Calculated properties

| Compound | Symmetry | Theory | Shear modulus [GPa] | Young's modulus [GPa] | Poisson ratio | Density [g/cm³] | Hydrostatic bulk modulus [GPa] | Universal anisotropy index |
|---|---|---|---|---|---|---|---|---|
| hexagonal Ta₄NiS₈ | #194 | r²SCAN | 60.6 | 147 | 0.21 | 7.47 | 78.4 | 0.75 |